DFT results

interstitial H at the (101) twin boundary in monoclinic HfO2 (most stable interstitial site, charge +1, one solute atom per 0.82 nm²) was studied in DFT (r2SCAN) (remark: not checked against measurements; no finite-size charge correction), where its segregation energy relative to an interstitial site in bulk HfO2 (negative = favourable) equals -0.15 eV.